DFT results

r²SCAN, with independent particles gives orthorhombic BaNi5Sb3 in Cmcm, No. 63 a thin-film extinction coefficient (k) at λ = 365 nm of 1.46 and a film refractive index at 365 nm of 2.22.
r²SCAN+rVV10 with the gap of HSE06, with independent particles gives tetragonal BeCdSn2As4 in I-42m, No. 121 a thin-film extinction coefficient (k) at λ = 365 nm of 1.26 and a film refractive index at 365 nm of 3.77.
r²SCAN, with independent particles gives YNi3 in R-3m a thin-film extinction coefficient (k) at λ = 365 nm of 2.69 and a film refractive index at 365 nm of 1.96.
r²SCAN+rVV10 with the gap of HSE06, with independent particles predicts that tetragonal AgIn2AsTe2 in I-4m2, No. 119 has a thin-film extinction coefficient (k) at λ = 365 nm of 1.23 and a film refractive index at 365 nm of 3.14.
r²SCAN, with independent particles gives Ba2CuOsO6 in I4/mmm a thin-film extinction coefficient (k) at λ = 365 nm of 1.33 and a film refractive index at 365 nm of 2.27.
r²SCAN, with independent particles predicts that cubic LiHoRh2 in Fm-3m, No. 225 has a thin-film extinction coefficient (k) at λ = 365 nm of 2.44 and a film refractive index at 365 nm of 1.73.
r²SCAN+rVV10, with independent particles predicts that rhombohedral KNd3Te4 in R-3m, No. 166 has a thin-film extinction coefficient (k) at λ = 365 nm of 0.96 and a film refractive index at 365 nm of 2.68.
r²SCAN, with independent particles predicts that tetragonal MnPt8 in I4/mmm, No. 139 has a thin-film extinction coefficient (k) at λ = 365 nm of 3.38 and a film refractive index at 365 nm of 1.91.
r²SCAN, with independent particles predicts that B2 LiMg has a thin-film extinction coefficient (k) at λ = 365 nm of 2.85 and a film refractive index at 365 nm of 0.65.
r²SCAN, with independent particles gives orthorhombic Y4ZnGa3 in Imm2, No. 44 a thin-film extinction coefficient (k) at λ = 365 nm of 1.59 and a film refractive index at 365 nm of 2.32.
r²SCAN, with independent particles predicts that Tm5Sb2 in Cmcm has a thin-film extinction coefficient (k) at λ = 365 nm of 2.00 and a film refractive index at 365 nm of 2.68.
r²SCAN, with independent particles gives tetragonal Ta2CrB2 in P4/mbm, No. 127 a thin-film extinction coefficient (k) at λ = 365 nm of 2.58 and a film refractive index at 365 nm of 3.27.
r²SCAN, with independent particles predicts that trigonal HfCo3Al2 in P-3m1, No. 164 has a thin-film extinction coefficient (k) at λ = 365 nm of 2.04 and a film refractive index at 365 nm of 3.04.
r²SCAN+rVV10, with independent particles gives 1T-NbTe2 in P-3m1, No. 164 a thin-film extinction coefficient (k) at λ = 365 nm of 1.66 and a film refractive index at 365 nm of 3.22.
r²SCAN, with independent particles gives cubic Ca3Rh4Ge4 in I-43m, No. 217 a thin-film extinction coefficient (k) at λ = 365 nm of 1.82 and a film refractive index at 365 nm of 2.08.
r²SCAN with the gap of HSE06, with independent particles gives orthorhombic Ag2GeTeS2 in Imm2, No. 44 a thin-film extinction coefficient (k) at λ = 365 nm of 0.69 and a film refractive index at 365 nm of 2.99.
r²SCAN, with independent particles predicts that tetragonal ScNbGe in I4/mmm, No. 139 has a thin-film extinction coefficient (k) at λ = 365 nm of 2.27 and a film refractive index at 365 nm of 2.43.
r²SCAN, with independent particles gives cubic ScCu4Hg in F-43m, No. 216 a thin-film extinction coefficient (k) at λ = 365 nm of 2.65 and a film refractive index at 365 nm of 2.09.
r²SCAN with the gap of HSE06, with independent particles gives triclinic Sr2Bi3Nb3O14 in P-1, No. 2 a thin-film extinction coefficient (k) at λ = 365 nm of 0.00 and a film refractive index at 365 nm of 2.32.
r²SCAN with the gap of HSE06, with independent particles predicts that TlZnAsO4 in P21 has a thin-film extinction coefficient (k) at λ = 365 nm of 0.00 and a film refractive index at 365 nm of 2.02.
r²SCAN, with independent particles gives Th2Hg in I4/mcm a thin-film extinction coefficient (k) at λ = 365 nm of 2.76 and a film refractive index at 365 nm of 1.31.
r²SCAN, with independent particles predicts that hexagonal Sc2Cu3Si in P6_3/mmc, No. 194 has a thin-film extinction coefficient (k) at λ = 365 nm of 2.38 and a film refractive index at 365 nm of 2.17.
r²SCAN, with independent particles gives monoclinic Ba3Pt2Zn2As4 in C2/m, No. 12 a thin-film extinction coefficient (k) at λ = 365 nm of 2.05 and a film refractive index at 365 nm of 2.63.
r²SCAN, with independent particles gives Sm-type Y a thin-film extinction coefficient (k) at λ = 365 nm of 2.75 and a film refractive index at 365 nm of 1.53.